{"compound": "orthorhombic AuPdRhZr", "space_group": "Pmmm", "system": "neutral Pd vacancy, 32-atom simulation cell", "method": "GGA-PBEsol", "remark": "doubtful: the average over energy may be far from the value at the Fermi level itself, and can even change the other way", "density of states within about 0.4 eV of the Fermi level [states/eV per atom]": 0.390}
{"compound": "Fe6Pt5Ni", "space_group": "Immm", "system": "neutral Fe vacancy (next to 4 Fe, 2 Ni and 6 Pt), 36-atom cell", "method": "r²SCAN", "density of states within about 0.4 eV of the Fermi level [states/eV per atom]": 0.628, "spin polarisation near the Fermi level [%]": -49.77, "net spin moment of the cell [μB]": 60.34, "largest spin moment on one atom [μB]": 3.249}
{"compound": "rhombohedral Ag₆Mg₈Sn", "space_group": "R-3", "method": "HSE", "density of states within about 0.4 eV of the Fermi level [states/eV per atom]": 0.303}
{"compound": "tetragonal As₅GeSc₈", "space_group": "I-4", "system": "neutral As vacancy (site 2 of 2), 28-atom simulation cell", "method": "HSE", "density of states within about 0.4 eV of the Fermi level [states/eV per atom]": 0.815}
{"compound": "cubic Fe₃Ge", "space_group": "Pm-3m", "system": "Pd incorporated on the Ge sublattice, 1-in-8 replacement", "method": "r²SCAN+rVV10", "density of states within about 0.4 eV of the Fermi level [states/eV per atom]": 0.526, "spin polarisation near the Fermi level [%]": -17.03, "largest spin moment on one atom [μB]": 2.700}
{"compound": "Co3CuAl4", "space_group": "P4/mmm", "system": "neutral Cu-on-Al antisite (8-fold site), 32-atom cell", "method": "r²SCAN", "density of states within about 0.4 eV of the Fermi level [states/eV per atom]": 0.375}
{"compound": "orthorhombic MoSe₃TaTe", "space_group": "Pmm2", "system": "neutral Te vacancy, 24-atom simulation cell", "method": "HSE", "remark": "doubtful: the cells may differ in a second way, such as a distortion that only some of them made, so their differences needn't come from the stated change", "density of states within about 0.4 eV of the Fermi level [states/eV per atom]": 0.324}
{"compound": "monoclinic AlC₄Ti₈", "space_group": "C2/m", "system": "neutral H at an interstitial site, 26-atom simulation cell", "method": "r²SCAN+D3(BJ)", "density of states within about 0.4 eV of the Fermi level [states/eV per atom]": 0.521}
{"compound": "In3Se4", "space_group": "R-3m", "system": "Co substituting for In (3-fold site), 1 in 12", "method": "rVV10", "density of states within about 0.4 eV of the Fermi level [states/eV per atom]": 0.278, "spin polarisation near the Fermi level [%]": -17.69, "net spin moment of the cell [μB]": 2.474, "largest spin moment on one atom [μB]": 2.019}
{"compound": "orthorhombic Co₂Ga₃Sn", "space_group": "Fmm2", "method": "GGA-PBEsol", "density of states within about 0.4 eV of the Fermi level [states/eV per atom]": 0.644}
{"compound": "rhombohedral Ag₃Cu₄", "space_group": "R3", "method": "r²SCAN+SOC", "density of states within about 0.4 eV of the Fermi level [states/eV per atom]": 0.276}
{"compound": "tetragonal BaSe₂Te", "space_group": "P4mm", "system": "Y incorporated on the Ba sublattice, 1-in-8 replacement", "method": "GGA-PBEsol", "remark": "doubtful: the average over energy may be far from the value at the Fermi level itself, and can even change the other way", "density of states within about 0.4 eV of the Fermi level [states/eV per atom]": 0.231}
{"compound": "monoclinic Ge₄Ta₃Ti₃", "space_group": "C2", "system": "Si incorporated on the Ge sublattice (site 2 of 3), 1-in-12 replacement", "method": "HSE", "density of states within about 0.4 eV of the Fermi level [states/eV per atom]": 0.273}
{"compound": "orthorhombic Ag₂Ge₃RhSc₃", "space_group": "Amm2", "method": "r²SCAN", "density of states within about 0.4 eV of the Fermi level [states/eV per atom]": 0.451}
{"compound": "tetragonal SbSc₅Te₄", "space_group": "I4/m", "system": "neutral Te vacancy, 30-atom simulation cell", "method": "HSE", "density of states within about 0.4 eV of the Fermi level [states/eV per atom]": 0.473}
{"compound": "ε-dititanium nitride", "system": "vanadium incorporated on the Ti sublattice, V doping level: 6.25%", "method": "r²SCAN", "density of states within about 0.4 eV of the Fermi level [states/eV per atom]": 0.476}